Calculated properties

Calculations on Ge1 Hf1 Ir1 Li2 Rh1 Si1 Ti1 (space group R3m) (temperature: 900, bands: hse06, carriers: holes, doping: 19) with AMSET without the carriers' screening of phonons (r²SCAN's bands fitted to HSE06's, with spin-orbit coupling) yield an AMSET-calculated hole mobility μh at 900 K of 7 cm²/(V s), a hole mobility μh at 900 K along the second-highest-mobility axis (AMSET) of 7 cm²/(V s), a relative contribution of polar optical phonons to hole scattering in the pure crystal at 900 K of 92 %, a 1/τ_POP (holes, pure crystal, 900 K) of 155.4 per ps, a hole mobility at p = 10¹⁹ cm⁻³ and 900 K (AMSET) of 7 cm²/(V s) and a hole conductivity σp from AMSET (10¹⁹ holes/cm³, 900 K) of 11 S/cm.